Computed values

* amorphous InGaZnO4 (cooled at 3 K/ps), O atom (bonded to 2 In, 1 Ga and 1 Zn; 2.66 Å from the defect) at interstitial H (charge +1; as a hydroxyl; nearest metals Zn at 2.4 Å, Zn at 2.4 Å, In at 2.6 Å, Zn at 2.7 Å and In at 2.9 Å): HSE06 on r2SCAN geometries (remark: such values missed their lab check; a learned potential made the glass) ¹⁷O quadrupolar coupling constant C_Q -2.70 MHz